Simulation summary

monoclinic YPd6Cd5(001) surface in P2/m, No. 10
functional: DFT (r2SCAN)
remark: on (001), with the saddle 0.04 eV below the gas
ΔE‡_diss from H2S(g) (r²SCAN): 0.00 eV

orthorhombic LaNi3Rh2(110) surface in Cmmm, No. 65
functional: the study of a molecule's splitting in DFT (r2SCAN, on a path from the gas that only a learned potential relaxed)
remark: on the LaRh side of (110)
ΔE‡_diss from H2S(g) (r²SCAN): 0.00 eV

MnNi4Zn3 in R-3m, (01-18) surface
functional: DFT (r2SCAN)
remark: on (01−18), with the saddle 0.49 eV below the gas
ΔE‡_diss from H2S(g) (r²SCAN): 0.00 eV

orthorhombic NbWNi6(100) surface in Pmm2, No. 25
functional: the study of a molecule's splitting in DFT (r2SCAN, on a path from the gas that only a learned potential relaxed)
remark: on the WNi3 side of (100)
ΔE‡_diss from H2S(g) (r²SCAN): 0.00 eV

tetragonal CoNiPt2(102) surface in P4/mmm, No. 123
functional: DFT (r2SCAN)
remark: on (102), with the saddle 0.58 eV below the gas
ΔE‡_diss from H2S(g) (r²SCAN): 0.00 eV

hexagonal SrPd2Zn3(11-21) surface in P6/mmm, No. 191
functional: DFT (r2SCAN)
remark: on (11−21), with the saddle 0.37 eV below the gas
ΔE‡_diss from H2S(g) (r²SCAN): 0.00 eV

tetragonal Pd5GaAs(100) surface in P4/mmm, No. 123
functional: DFT (r2SCAN)
remark: on (100), with the saddle 0.33 eV below the gas
ΔE‡_diss from H2S(g) (r²SCAN): 0.00 eV

Ta2Ni3Ru3 in Pmmm, (112) surface
functional: DFT (r2SCAN)
remark: on (112), with the saddle 0.77 eV below the gas
ΔE‡_diss from H2S(g) (r²SCAN): 0.00 eV